Computed values

We ran r2SCAN meta-GGA on He trapped at a vacancy of C in WC in P-6m2 (He next to 4 W and 1 C) and found that its shortest helium-tungsten distance is 1.88 Å, its shortest helium-carbon distance is 2.16 Å and its He–vacancy distance (vacancy on the nearest ideal C site) is 0.80 Å.